| Formula | Space group | experiment | Method | Result |
|---|---|---|---|---|
| Th3PuN6 | No. 2 | - | r²SCAN | hole effective mass at 16° from [11−1] 5.1 m_e; hole effective mass at 23° from [101] 9.1 m_e; hole effective mass at 12° from [1−10] 22 m_e |
| TaVSe3 | No. 12 | - | r2SCAN+rVV10 | effective hole mass along a direction tilted 10° from the normal to the a–b plane 1.6 m_e; effective hole mass parallel to b 2.0 m_e; hole effective mass at 10° from the a axis 10 m_e |
| Ag2MgSiSe3S | No. 8 | - | r²SCAN | hole effective mass at 3° from the a axis 0.51 m_e; effective hole mass parallel to b 1.3 m_e; effective hole mass along a direction tilted 3° from the normal to the a–b plane 9.5 m_e |
| GaTe | No. 12 | GaTe (monoclinic, C2/m): hole mass = 1.34 m_e | r2SCAN+rVV10 | hole effective mass at 10° from [10−1] 0.14 m_e; effective hole mass parallel to b 0.61 m_e; hole effective mass at 17° from [101] 0.80 m_e |
| Ba4Sn3VO12 | I4/mmm | - | r2SCAN+U | m_h* (ab plane) 4.3 m_e; m_h* (∥ c) 4.7 m_e |
| CsRbAu2 | Amm2 | - | r²SCAN | m_h* (∥ c) 0.28 m_e; a-axis hole effective mass 0.47 m_e; effective hole mass parallel to b 0.48 m_e |
| LiInSnO4 | No. 74 | - | r²SCAN | effective hole mass parallel to b 1.0 m_e; m_h* (∥ c) 21 m_e |
| SrCr2F6 | No. 12 | - | r2SCAN+U | hole effective mass at 17° from [10−1] 28 m_e |
| Ca2CmTaO6 | No. 7 | - | r²SCAN | hole eff. mass (18° from bc-plane normal) 21 m_e; hole effective mass perpendicular to that direction 16 m_e |
| Bi3InO7 | C2221 | - | r²SCAN | m_h* (∥ c) 2.1 m_e; a-axis hole effective mass 2.8 m_e; effective hole mass parallel to b 5.7 m_e |
| C13H9N3O | No. 9 | - | r2SCAN+rVV10 | hole effective mass at 28° from [101] 0.85 m_e; hole effective mass at 18° from [10−1] 10 m_e; effective hole mass parallel to b 49 m_e |
| ZnPdF4 | No. 15 | - | r²SCAN | hole eff. mass (15° from bc-plane normal) 13 m_e; effective mass of holes at 15° to the c-axis 16 m_e |
| Zr2OsPtSb2 | No. 122 | - | r²SCAN | m_h* (ab plane) 0.93 m_e; m_h* (∥ c) 3.8 m_e |
| Ba2LaPaO6 | No. 14 | - | r²SCAN | effective hole mass parallel to b 1.4 m_e; hole effective mass at 9° from the a axis 1.5 m_e; effective hole mass along a direction tilted 9° from the normal to the a–b plane 2.9 m_e |
| Li2Cr2TiS6 | No. 12 | - | r²SCAN | effective hole mass parallel to b 0.57 m_e; a-axis hole effective mass 1.0 m_e; out-of-plane hole effective mass (⊥ ab) 6.4 m_e |
| Ba3NCl3 | No. 12 | - | r2SCAN+rVV10 | hole effective mass at 5° from [101] 5.2 m_e; hole effective mass at 12° from [10−1] 12 m_e; effective hole mass parallel to b 33 m_e |
| C8H20N6O4S2 | No. 2 | - | r2SCAN+rVV10 | hole effective mass along [1−10] 3.7 m_e; hole effective mass at 12° from [110] 34 m_e |
| MnP2O8 | No. 15 | - | r2SCAN+U | effective mass of holes at 12° to the c-axis 8.8 m_e; effective hole mass parallel to b 18 m_e; hole eff. mass (12° from bc-plane normal) 20 m_e |
| C8H16N2O6 | P21/c | - | r2SCAN+rVV10 | hole effective mass at 7° from [101] 9.2 m_e |
| LuCl3 | No. 12 | - | r2SCAN+rVV10 | effective hole mass along a direction tilted 3° from the normal to the a–b plane 0.80 m_e; hole effective mass at 3° from the a axis 4.2 m_e; effective hole mass parallel to b 4.9 m_e |
| Li2Ba3Cd2As4 | P-3m1 | - | r2SCAN+rVV10 | m_h* (ab plane) 0.44 m_e; m_h* (∥ c) 0.71 m_e |
| C13H14N2O5S | P-1 | - | r2SCAN+rVV10 | effective hole mass along a direction tilted 20° from the normal to the a–b plane 3.5 m_e; hole effective mass at 20° from the a axis 21 m_e |
| TiP2H8Br6 | No. 164 | - | r2SCAN+rVV10 | m_h* (ab plane) 3.5 m_e; m_h* (∥ c) 6.1 m_e |
| Bi2ZnZrO6 | No. 146 | - | r²SCAN | m_h* (ab plane) 1.7 m_e; m_h* (∥ c) 8.1 m_e |
| BiNbO4 | I41/a | - | r²SCAN | m_h* (ab plane) 1.1 m_e; m_h* (∥ c) 7.8 m_e |
| Zn2Co3O8 | No. 2 | - | r2SCAN+U | effective mass of holes at 12° to the c-axis 1.7 m_e; hole effective mass at 12° from the normal to the ac plane 3.7 m_e; hole effective mass at 14° from the a axis 7.4 m_e |
| CuAsS2 | No. 62 | - | r2SCAN+rVV10 | effective hole mass parallel to b 0.40 m_e; a-axis hole effective mass 1.7 m_e; m_h* (∥ c) 3.6 m_e |
| Rb3NpSb3Se8 | No. 166 | - | r2SCAN+rVV10 | m_h* (ab plane) 0.60 m_e; m_h* (∥ c) 3.7 m_e |
| Sr2CoWO6 | P-1 | - | r2SCAN+U | hole effective mass at 5° from the a axis 2.6 m_e; effective mass of holes at 32° to the b-axis 9.5 m_e; effective hole mass along a direction tilted 20° from the normal to the a–b plane 18 m_e |
| K2BrCl8 | No. 2 | - | r2SCAN+rVV10 | hole effective mass at 10° from the a axis 2.0 m_e; hole effective mass at 10° from [1−11] 5.8 m_e; hole effective mass at 5° from [011] 27 m_e |
| BiFeO(AsO4) | No. 2 | - | r2SCAN+U | hole effective mass at 2° from [1−1−1] 48 m_e |
| FeTeBr7 | No. 1 | - | r2SCAN+U+rVV10 | hole effective mass at 20° from [110] 2.3 m_e; hole effective mass at 4° from [1−10] 4.6 m_e; m_h* (∥ c) 10 m_e |